Computed values

Within PBEsol+DMFT, NbO (Pm-3m) is found to have a largest lasting moment of a d shell in the paramagnet of 0.126 μB, a largest instantaneous moment of a d shell of 1.582 μB and a mass enhancement of the quasiparticles of 1.128.
Within PBEsol+DMFT, triclinic Nb2S9 (No. 2) is found to have a largest lasting moment of a d shell in the paramagnet of 0.063 μB and a largest instantaneous moment of a d shell of 1.625 μB.
La2MnIr3P4 (P-4m2) was studied in PBEsol+DMFT, where its largest lasting moment of a d shell in the paramagnet equals 1.675 μB and its largest instantaneous moment of a d shell equals 2.492 μB.
trigonal CV2 (No. 164) was studied in PBEsol+DMFT, where its largest lasting moment of a d shell in the paramagnet equals 0.106 μB and its largest instantaneous moment of a d shell equals 1.779 μB.
The (001) surface of Mn3Si (Pmmn) (4.2 Å film) was studied in PBEsol+DMFT (remark: doubtful: the cells may differ in a second way, such as a distortion that only some of them made, so their differences needn't come from the stated change), where its largest lasting moment of a d shell in the paramagnet equals 2.702 μB and its largest instantaneous moment of a d shell equals 3.107 μB.
Within PBEsol+DMFT, tetragonal NiTeO (No. 129) is found to have a largest lasting moment of a d shell in the paramagnet of 1.764 μB and a largest instantaneous moment of a d shell of 1.850 μB.
Within PBEsol+DMFT, a neutral vacant Al site (Va_Al) in hexagonal AlNi3 (No. 194) (24-site supercell) is found to have a largest lasting moment of a d shell in the paramagnet of 0.207 μB and a largest instantaneous moment of a d shell of 1.014 μB.
A Mg atom occupying a Mn lattice site (Mg_Mn) in hexagonal Al9Mn3Si (No. 194) (sublattice concentration 1/6) was studied in PBEsol+DMFT, where its largest lasting moment of a d shell in the paramagnet equals 0.893 μB and its largest instantaneous moment of a d shell equals 2.109 μB.
Li substituting for Ga in Hf2TiGa2 (P4/mbm) (1 in 12) was studied in PBEsol+DMFT, where its largest lasting moment of a d shell in the paramagnet equals 0.701 μB and its largest instantaneous moment of a d shell equals 1.731 μB.
Within PBEsol+DMFT, monoclinic Pd2Co3Fe2 (No. 12) is found to have a largest lasting moment of a d shell in the paramagnet of 2.291 μB and a largest instantaneous moment of a d shell of 2.634 μB.
Within PBEsol+DMFT, a neutral vacant Hf site (Va_Hf) in cubic Mn2NbHf (No. 225) (32-site supercell) is found to have a largest lasting moment of a d shell in the paramagnet of 0.740 μB and a largest instantaneous moment of a d shell of 2.053 μB.
Within PBEsol+DMFT, a neutral vacant Tl site (Va_Tl) in monoclinic PbTl2NiO6 (No. 5) (30-site supercell) is found to have a largest lasting moment of a d shell in the paramagnet of 1.083 μB and a largest instantaneous moment of a d shell of 1.383 μB.
Within PBEsol+DMFT, orthorhombic CuSiO3 (No. 51) (remark: not the ground state) is found to have a largest lasting moment of a d shell in the paramagnet of 0.856 μB and a largest instantaneous moment of a d shell of 0.937 μB.
A Cu atom occupying a Mg lattice site (Cu_Mg) in tetragonal Zn2MgSe3 (No. 119) (doped with 11.1% copper) was studied in PBEsol+DMFT, where its largest lasting moment of a d shell in the paramagnet equals 0.008 μB and its largest instantaneous moment of a d shell equals 0.177 μB.
Within PBEsol+DMFT, Zn substituting for Li in Li2MnBr4 (Cmmm) (1 in 8) is found to have a largest lasting moment of a d shell in the paramagnet of 4.875 μB and a largest instantaneous moment of a d shell of 4.888 μB.
orthorhombic TlFe2S3 (No. 63) was studied in PBEsol+DMFT, where its largest lasting moment of a d shell in the paramagnet equals 0.469 μB and its largest instantaneous moment of a d shell equals 1.887 μB.